Computed values

compound; system; functional; z(Zn) − z(top atoms of clean surface) [angstrom]; off-site displacement of Zn [angstrom]; Zn–Si NN distance [angstrom]; Zn–Ti NN distance [angstrom]; Bader effective charge of Zn [e]; largest atomic displacement in the host lattice [angstrom]
one zinc atom incorporated on the titanium sublattice of Ti5Si3 at 1.1 Å below the Si/Ti-terminated (0001) face; Zn relaxes off the site; rev-vdW-DF2; -0.04; 1.09; 2.37; 2.86; -0.10; 0.13